Simulation summary

[DFT-PBEsol] GaAlO3 (space group R3) (remark: doubtful: the result may have an error that comes from the set-up or the analysis): average distance from the Ga site to its first coordination shell = 1.958 Å